formula	space group	method	bulk modulus K [GPa]
Hf2N3Ti2	C2/m, #12	DFT-PBEsol	231
BCu2GaSe4	I-4, #82	DFT-r2SCAN	81
GaInTe3	Cc, #9	DFT-r2SCAN	24
Lu3Pd2In3	P-62m	DFT-r2SCAN	86
Ge3Y5	P63/mcm, #193	DFT-r2SCAN	74
EuRuSi2	P21/m, #11	DFT-r2SCAN	116
Al2InN3	Cmc21, #36	DFT-r2SCAN	186
Ge2Th3	P4/mbm, #127	DFT-r2SCAN	86